DFT results

Compound	Symmetry	Theory	Remark	Result
Au₂CsSbSe₄	I222	r2SCAN+rVV10 shifted to the HSE06 gap	-	refractive index n (λ → ∞) 2.56; optical dielectric constant 6.54; index of refraction at 589 nm 3.11; long-wavelength birefringence 0.277; birefringence at 589 nm 0.319; lowest photon energy with direct absorption coefficient α_dir ≥ 1 μm⁻¹ 2.11 eV
C₃H₅N₅O	P2₁/c	r2SCAN+rVV10 shifted to the HSE06 gap	-	refractive index n (λ → ∞) 1.74; optical dielectric constant 3.04; index of refraction at 589 nm 1.78; long-wavelength birefringence 0.515; birefringence at 589 nm 0.564; νd 30
α-AlCaF₅	-	r2SCAN shifted to the HSE06 gap	-	refractive index n (λ → ∞) 1.38; optical dielectric constant 1.91; index of refraction at 589 nm 1.39; long-wavelength birefringence 0.004; birefringence at 589 nm 0.004; νd 120
GaFeSbO₆	C2/c	r2SCAN+U shifted to the HSE06 gap	-	refractive index n (λ → ∞) 2.43; optical dielectric constant 5.93; index of refraction at 589 nm 3.29; long-wavelength birefringence 0.917; birefringence at 589 nm 2.441; lowest photon energy with direct absorption coefficient α_dir ≥ 1 μm⁻¹ 1.85 eV
RaAc2PtO5	P4/mbm	r2SCAN shifted to the HSE06 gap	-	refractive index n (λ → ∞) 2.18; optical dielectric constant 4.75; index of refraction at 589 nm 2.24; long-wavelength birefringence 0.026; birefringence at 589 nm 0.029; νd 26
Rh₂PdNa₂Se₆	C2/m	r2SCAN shifted to the HSE06 gap	-	refractive index n (λ → ∞) 3.59; optical dielectric constant 12.9; index of refraction at 589 nm 3.37; long-wavelength birefringence 0.910; birefringence at 589 nm 1.648; lowest photon energy with direct absorption coefficient α_dir ≥ 1 μm⁻¹ 1.33 eV
LaCmS₃	Pnma	r2SCAN shifted to the HSE06 gap	-	refractive index n (λ → ∞) 2.67; optical dielectric constant 7.11; index of refraction at 589 nm 2.91; long-wavelength birefringence 0.041; birefringence at 589 nm 0.048; lowest photon energy with direct absorption coefficient α_dir ≥ 1 μm⁻¹ 2.36 eV
NdK₂IO₆	Fm3̄m	r2SCAN shifted to the HSE06 gap	4f levels left out	refractive index n (λ → ∞) 1.81; optical dielectric constant 3.28; index of refraction at 589 nm 1.84; νd 44; lowest photon energy with direct absorption coefficient α_dir ≥ 1 μm⁻¹ 5.28 eV; calculated offset of the absorption onset above the band gap 1.05 eV
Sr₃SeF₃	R3̄	r2SCAN shifted to the HSE06 gap	-	refractive index n (λ → ∞) 2.13; optical dielectric constant 4.55; index of refraction at 589 nm 1.82; long-wavelength birefringence 0.228; birefringence at 589 nm 1.564; lowest photon energy with direct absorption coefficient α_dir ≥ 1 μm⁻¹ 1.59 eV
K2CeBr2Cl4	C2/m	r2SCAN+rVV10 shifted to the HSE06 gap	-	refractive index n (λ → ∞) 1.80; optical dielectric constant 3.25; index of refraction at 589 nm 1.88; long-wavelength birefringence 0.073; birefringence at 589 nm 0.106; νd 12
Y₃LaN₄	P2/c	r2SCAN shifted to the HSE06 gap	-	refractive index n (λ → ∞) 2.98; optical dielectric constant 8.87; index of refraction at 589 nm 2.84; long-wavelength birefringence 0.035; birefringence at 589 nm 0.061; lowest photon energy with direct absorption coefficient α_dir ≥ 1 μm⁻¹ 1.14 eV
CsAgYBr6	C2	r2SCAN+rVV10 shifted to the HSE06 gap	-	refractive index n (λ → ∞) 1.96; optical dielectric constant 3.85; index of refraction at 589 nm 2.34; long-wavelength birefringence 0.354; birefringence at 589 nm 1.175; lowest photon energy with direct absorption coefficient α_dir ≥ 1 μm⁻¹ 1.29 eV
MgHgNiF6	P-31c	r2SCAN+U shifted to the HSE06 gap	-	refractive index n (λ → ∞) 1.57; optical dielectric constant 2.46; index of refraction at 589 nm 1.59; long-wavelength birefringence 0.005; birefringence at 589 nm 0.005; νd 42
ZnMg₁₄CuO₁₆	P4/mmm	r2SCAN shifted to the HSE06 gap	-	refractive index n (λ → ∞) 1.74; optical dielectric constant 3.03; index of refraction at 589 nm 1.78; long-wavelength birefringence 0.148; birefringence at 589 nm 0.228; νd 15
ThNd₂PN₅	I4/mcm	r2SCAN shifted to the HSE06 gap	-	refractive index n (λ → ∞) 2.69; optical dielectric constant 7.22; index of refraction at 589 nm 2.87; long-wavelength birefringence 0.002; birefringence at 589 nm 0.020; lowest photon energy with direct absorption coefficient α_dir ≥ 1 μm⁻¹ 2.35 eV
Al₂PbSi₂O₈ feldspar	-	r2SCAN shifted to the HSE06 gap + SOC	-	refractive index n (λ → ∞) 1.69; optical dielectric constant 2.87; index of refraction at 589 nm 1.72; long-wavelength birefringence 0.020; birefringence at 589 nm 0.020; νd 40